First-principles data

- Al5 Ni1 Ti1 (Cm, no. 8): EAM (force field) (remark: doubtful: it relaxed to a cell whose proportions differ from the given one's by over 8%) volume 16 Å³/atom
- vysotskite (PdS), iron incorporated on the palladium sublattice (Fe_{Pd}) (site 2 of 3), substitution level 1/16: DFT-r2SCAN (remark: doubtful: the run may have ended in a false, metastable or unconverged electronic or spin state) mean distance from the doped site to its 4 nearest neighbours 2.295 Å
- Sn4SSe2Te (P4mm): DFT-PBEsol volume 27 Å³/atom
- AgCu5Zn4 (P4/mmm), (110) surface, 4.2 Å film: DFT-HSE06 calculated band gap 0.0 eV
- C1 Nb2 (P-3m1, no. 164): BLYP density of states within about 0.4 eV of the Fermi level 0.528 states/eV per atom
- Mg1 Se4 Te1 Zn4 (Cm, no. 8): DFT-r2SCAN volume 25 Å³/atom
- Co1 Cr1 Mn2 (Fm-3m, no. 225), zinc incorporated on the cobalt sublattice (Zn_{Co}), substitution level 1/8: DFT-PBEsol (remark: doubtful) density of states within about 0.4 eV of the Fermi level 0.641 states/eV per atom, spin polarisation near the Fermi level 16.36 %, net spin moment of the cell 36.25 μB, largest spin moment on one atom 2.358 μB
- Cs2 F6 Na1 Ti1 (Fm-3m, no. 225), (110) surface, 6.2 Å slab: HISS calculated band gap 3.8 eV
- ordered InAs0.5Sb0.5 (I-42d, no. 122), (110) surface, 13.4 Å slab: r2SCAN+SOC (remark: doubtful: it includes the strain energy of another functional's geometry) surface energy 0.5 J/m2
- Cs2InBiI6 (R-3): DFT-PBEsol mean electron mass 0.11 m_e
- Se2 V1 (R3m, no. 160), sheet, 1-layer slab: HISS ionization energy 6.7 eV
- Hf1 S1 Te1 (P2_1/m, no. 11), nitrogen incorporated on the sulfur sublattice (N_{S}), substitution level 1/8: r2SCAN+D3(BJ)-ATM substitution energy 0.7 eV
- GaAl2N3, (010) film, about 14 Å thick ({110} on the underlying cubic axes), with B for the outermost Al: DFT-PBEsol mean distance to the nearest neighbour 1.811 Å, height between the outermost atoms 12.11 Å, distance from a replaced site to the nearest atom of the rest of the film 1.511 Å
- Mg3 Sc3 Y1 (P6_3/m, no. 176): DFT-PBEsol bulk modulus 46 GPa
- Mg2Cd2HgSeTe4 (Cm): MACE-MPA-0+D3(BJ) (machine-learned potential) transverse speed of sound in a polycrystal 1.502 km/s, elastic Debye temperature 156.7 K
- Al1 Ga3 Se1 Te5 (Cm, no. 8), bismuth incorporated on the tellurium sublattice (Bi_{Te}) (site 2 of 5), substitution level 1/15: DFT-r2SCAN substitution energy 1.2 eV
- Cu5 Pd7 (C2/m, no. 12), (100) surface, 3.6 Å slab: DFT-PBEsol (remark: doubtful) density of states within about 0.2 eV of the Fermi level 1.315 states/eV per atom
- Mg1 Ti1 (P4/nmm, no. 129), (101) surface, 16.4 Å slab: rVV10 (remark: doubtful: it includes the strain energy of another functional's geometry) surface energy 1.5 J/m2
- Zr2InN (R-3m): DFT-r2SCAN lattice constant a 3.282 Å, lattice constant c 22.48 Å, density 7.394 g/cm³, mean distance to the nearest neighbour 2.488 Å, shortest distance between two atoms 2.274 Å; vs measured: Zr2InN (hexagonal, P63/mmc): density = 7.53 g/cm³ (X-ray density)
- Ga4 In4 Se7 Te1 (Pm, no. 6), neutral oxygen interstitial (O_{i}), 32-atom supercell, elemental reference states: optB86b-vdW (remark: doubtful: it includes the strain energy of another functional's geometry) defect formation energy -2.2 eV
- MgZnO2 (Cmmm), neutral O vacancy (site 3 of 4), 24-atom cell: AK13 calculated widest gap near the Fermi level 1.614 eV, calculated gap between filled and empty levels 1.614 eV; vs measured: Mg0.5Zn0.5O (alloy): band gap = 4.5 eV (film)
- Co3 Ni1 Sn2 Y4 (Cm, no. 8): DFT-r2SCAN mean distance from Ni to its 9 nearest neighbours 2.773 Å, mean distance from Co to its 9 nearest neighbours 2.771 Å
- La2Fe3 (P-3m1): MS-PBEl density of states within about 0.2 eV of the Fermi level 0.828 states/eV per atom, spin polarisation near the Fermi level 13.78 %, largest spin moment on one atom 1.737 μB
- chalcopyrite CuInSe2 (I-42d, no. 122), bismuth incorporated on the indium sublattice (Bi_{In}), substitution level 1/8: r2SCAN+D3(BJ) (remark: doubtful: it includes the strain energy of another functional's geometry) substitution energy 1.6 eV
- Mn1 Sb1 Te1 (P2_1/c, no. 14), (001) surface, 11.8 Å slab: DFT-PBEsol work function 4.6 eV
- ordered Sn0.2Si0.8 (C2/c, no. 15): DFT (LDA) calculated gap between filled and empty levels 0.092 eV
- ordered GaAs0.25Sb0.75 (Cm, no. 8), neutral gallium vacancy (V_{Ga}) (site 1 of 6), 32-atom supercell, elemental reference states: DFT-r2SCAN defect formation energy 2.5 eV
- Ti8Sn (I4/mmm): DFT-HSE06 density of states within about 0.4 eV of the Fermi level 0.781 states/eV per atom
- Sr2CrN3 (P-1), (001) surface, 6.0 Å film: DFT-HSE06 calculated band gap 2.5 eV
- Ni1 Pd1 Zn5 (P4/mmm, no. 123), neutral nickel vacancy (V_{Ni}), supercell size: 28 atoms: DFT-HSE06 density of states within about 0.4 eV of the Fermi level 0.285 states/eV per atom
- HfV3C4 (R-3m), neutral Hf-on-V antisite (site 1 of 2), 32-atom cell: DFT-PBEsol density of states within about 0.4 eV of the Fermi level 0.412 states/eV per atom
- YAgAl4Ge2 (R-3m), (11-20) surface, 6.3 Å film: DFT-HSE06 (remark: doubtful: it includes the strain energy of another functional's geometry) surface energy 1.0 J/m2